| Crystal | Space group | Functional | Binding energy of the first direct exciton [eV] | Lowest dipole-allowed exciton energy [eV] | n_BSE(589 nm) |
|---|---|---|---|---|---|
| AlNbO₄ | F4̄3m | G0W0+BSE | 2.928 | 5.261 | 1.548 |